1. Be₂GeTe₄ (#82): r2SCAN+rVV10 energy of formation -0.24 eV per atom
2. Na₂SrO₂ (#164): DFT (r2SCAN) energy of formation -2.01 eV per atom
3. BaYSnP₃ (#12), non-spin-polarized: DFT (r2SCAN) energy of formation -1.03 eV per atom
4. K₁₆B₈O₂₁ (#1): hybrid DFT (HSE06) energy of formation -2.05 eV per atom
5. Li₆AlTa₂₄Se₄₉ (#8): r2SCAN+rVV10 energy of formation -0.97 eV per atom
6. CsSc₆Ir₆Al₂Te₂ (#115): DFT (r2SCAN) energy of formation -1.16 eV per atom
7. BeSi₂C₃ (#194): DFT (r2SCAN) energy of formation 0.05 eV per atom
8. Ba₄CaZnSe₂O₁₂ (#166): hybrid DFT (HSE06) energy of formation -1.98 eV per atom
9. CaIr2Al2 (I4/mmm): DFT (r2SCAN) energy of formation -0.81 eV per atom
10. RbCa₂₃Zr₃TaO₃₂ (#8): r2SCAN0 energy of formation -3.27 eV per atom
11. Zr₃Sn₇O₂₀ (#10): hybrid DFT (HSE06) energy of formation -2.24 eV per atom
12. CdPtO₂(OH)₂ (#12): r2SCAN+rVV10 energy of formation -1.00 eV per atom
13. Sn5O6 (P21/c): DFT (r2SCAN) energy of formation -1.49 eV per atom
14. In4Nb7Mo5O24 (P21/m): DFT (r2SCAN) energy of formation -2.18 eV per atom
15. ordered Cs₀.₅Rb₀.₅Al₃O₂N₂ (#21): r2SCAN+rVV10 energy of formation -2.10 eV per atom
16. PbF3 (Cmme): r2SCAN+rVV10 energy of formation -2.35 eV per atom